{"compound": "tetragonal Ca2(HF)2(AsF6)(HF2)2F", "space_group": "#95", "method": "r2SCAN", "calculated direct gap Eg^dir [eV]": 6.44}